First-principles data

barium tin oxide BaSn2O3 [C2/c, monoclinic], (010) surface plane, terminated by 2 Sn over 2 O, from the bulk band edges by DFT-r2SCAN → conduction band minimum below the vacuum level 2.45 eV
gadolinium yttrium oxide Gd5Y3O12 [I2_12_12_1, orthorhombic], (101) surface plane, terminated by GdO2 over Y2O, from the bulk band edges by DFT-r2SCAN → conduction band minimum below the vacuum level 0.91 eV
Sr2Cu2ZrS5 [C2/m], (010) surface, ending in Sr2Cu2ZrS5 over Sr2Cu2ZrS5, from the bulk band edges by DFT-HSE06 → conduction band minimum below the vacuum level 3.76 eV
CsCrP2O7 [P2_1/c, monoclinic], (001) surface plane, terminated by O over O and Cs, from the bulk band edges by DFT-HSE06 → conduction band minimum below the vacuum level 2.94 eV
Cr2O3 [R-3c], (10-11) surface, ending in O over Cr, O and Cr, from the bulk band edges by r²SCAN+U → conduction band minimum below the vacuum level 3.26 eV; vs expt.: Cr2O3 (R-3c): electron affinity 3.93 eV
cubic K2SiF6 [Fm-3m, cubic], (331) surface plane, terminated by 2 F over KF, from the bulk band edges by DFT-HSE06 → conduction band minimum below the vacuum level 0.18 eV
Li5NBr2 [Immm, orthorhombic], (001) surface plane, terminated by Br over 2 Li, from the bulk band edges by DFT-r2SCAN → conduction band minimum below the vacuum level 2.07 eV
KClO3 [Pnma, orthorhombic], (011) surface plane, terminated by O over K, from the bulk band edges by DFT-r2SCAN → conduction band minimum below the vacuum level 0.79 eV
strontium iridium oxide Sr2IrO5 [Pnma, orthorhombic], (100) surface plane, terminated by SrO2 (out of SrIrO2) over O, Ir (out of SrIrO2) and O, from the bulk band edges by DFT-HSE06 → conduction band minimum below the vacuum level 4.22 eV
silver copper vanadium telluride Ag2CuVTe4 [P-42m, tetragonal], (100) surface plane, terminated by a half layer of Ag over 2 Te, from the bulk band edges by r²SCAN+rVV10 → conduction band minimum below the vacuum level 3.60 eV
ordered ZnSnAs0.5P1.5 [C2, monoclinic], (20-1) surface plane, terminated by a half layer of As over Sn, from the bulk band edges by DFT-HSE06 → conduction band minimum below the vacuum level 3.64 eV
thallium fluoride TlF [Pbcm, orthorhombic], (001) surface plane, terminated by TlF over TlF, from the bulk band edges by r²SCAN+rVV10 → conduction band minimum below the vacuum level 2.90 eV
Cu2ZrTe2S [C2/m, monoclinic], (20-1) surface plane, terminated by TeS over Zr, from the bulk band edges by DFT-r2SCAN → conduction band minimum below the vacuum level 4.12 eV
zinc-blende InAs, (110) surface plane, terminated by InAs over InAs, from the bulk band edges by DFT-HSE06 → conduction band minimum below the vacuum level 4.77 eV; vs expt.: electron affinity 4.9 eV (single crystal, (110) face, photoelectric threshold minus gap)
Ag2HgGeS4 [I-42m, tetragonal], (001) surface plane, terminated by a half layer of Ag over 2 S, from the bulk band edges by DFT-r2SCAN → conduction band minimum below the vacuum level 4.71 eV
matlockite-type PrOCl, (103) surface plane, terminated by Cl over PrO, from the bulk band edges by DFT-HSE06 (remark: 4f levels left out) → conduction band minimum below the vacuum level 1.15 eV
Ag2CdSnSe4 [I-42m], (103) surface, ending in Ag over Se, from the bulk band edges by r²SCAN+rVV10 → conduction band minimum below the vacuum level 5.31 eV
BiAs3S6 [P2_1/m, monoclinic], (10-1) surface plane, terminated by As over S, from the bulk band edges by r²SCAN+rVV10 → conduction band minimum below the vacuum level 4.24 eV
ordered Cd0.5Zn0.5Te [Cm, monoclinic], (010) surface plane, terminated by CdZnTe2 over CdZnTe2, from the bulk band edges by r²SCAN+rVV10 → conduction band minimum below the vacuum level 3.94 eV
Cu2GeTeS2 [Imm2, orthorhombic], (110) surface plane, terminated by a half layer of Te over Cu, from the bulk band edges by DFT-r2SCAN → conduction band minimum below the vacuum level 4.98 eV
barium zinc selenide Ba2ZnSe3 [Pnma, orthorhombic], (101) surface plane, terminated by a half layer of Zn over 2 Se, from the bulk band edges by r²SCAN+rVV10 → conduction band minimum below the vacuum level 3.19 eV
silver magnesium fluoride AgMgF3 [R-3c, rhombohedral], (11-20) surface plane, terminated by 2 F over F, from the bulk band edges by DFT-r2SCAN → conduction band minimum below the vacuum level 4.21 eV
CaZrTeO6 [P-31c, trigonal], (11-24) surface plane, terminated by O over O and CaZrTeO2, from the bulk band edges by DFT-HSE06 → conduction band minimum below the vacuum level 3.07 eV
ordered CuAlTe0.5Se1.5 [C2, monoclinic], (001) surface plane, terminated by Cu over Te, from the bulk band edges by DFT-r2SCAN → conduction band minimum below the vacuum level 3.65 eV
lithium magnesium bromide Li2MgBr4 [Cmmm, orthorhombic], (010) surface plane, terminated by MgBr2 over Br, from the bulk band edges by DFT-r2SCAN → conduction band minimum below the vacuum level 1.75 eV
ZnInGaSe4 [I-4], (110) surface, ending in half a plane of InSe2 over Se, from the bulk band edges by DFT-HSE06 → conduction band minimum below the vacuum level 4.14 eV
CaBi2PdO6 [R3], (10-14) surface, ending in O over 2 O, from the bulk band edges by DFT-r2SCAN → conduction band minimum below the vacuum level 3.00 eV
double perovskite Ba2MgUO6, (100) surface plane, terminated by a half layer of Ba2O2 over MgUO4, from the bulk band edges by DFT-r2SCAN → conduction band minimum below the vacuum level 1.89 eV
ordered Sr0.5Ca0.5Se0.5S0.5 [R3m, rhombohedral], (10-17) surface plane, terminated by a half layer of Ca over Se, from the bulk band edges by r²SCAN+rVV10 → conduction band minimum below the vacuum level 2.11 eV
ordered inverse spinel MgIn2O4 [P4_122, tetragonal], (210) surface plane, terminated by a half layer of Mg2O4 over MgIn3O4, from the bulk band edges by DFT-r2SCAN → conduction band minimum below the vacuum level 4.67 eV
barium uranium titanium oxide BaUTiO6 [P2_1/c, monoclinic], (011) surface plane, terminated by O over O and Ba, from the bulk band edges by DFT-r2SCAN → conduction band minimum below the vacuum level 3.65 eV
Cu2HgSiTe3Se [Cm, monoclinic], (11-1) surface plane, terminated by a half layer of Hg over Se, from the bulk band edges by r²SCAN+rVV10 → conduction band minimum below the vacuum level 4.49 eV